[DFT (r2SCAN)] Pt₄Ni₅Fe₄ (I4/m): EFG Vzz (Pt) = -3.29 ×10²¹ V/m², asymmetry parameter of the electric field gradient at Pt = 0.53
[DFT (r2SCAN)] NaAg2IrCl6 (R-3): EFG Vzz (Ir) = -0.63 ×10²¹ V/m², asymmetry parameter of the electric field gradient at Ir = 0.00, modulus of the iridium nuclear quadrupole coupling e²Qq/h = 12.3 MHz, highest nuclear quadrupole resonance frequency of iridium = 6.17 MHz